Simulation summary

The 10 O atoms (those within 4 Å of the defect) at an O vacancy (charge +2; the missing O was bonded to 1 In, 1 Ga and 1 Zn; nearest metals In at 2.3 Å, Zn at 2.4 Å, Ga at 2.8 Å, In at 3.1 Å and Ga at 3.4 Å) in low-density amorphous structure of InGaZnO₄ at 5.24 grams per cubic centimetre was studied in r²SCAN (remark: not checked against measurements; a learned potential made the glass; without the cell's charged background, about 0.2 eV higher per unit of positive charge), where its mean initial-state ΔEB(O 1s) relative to the same atoms with no defect equals 0.46 eV.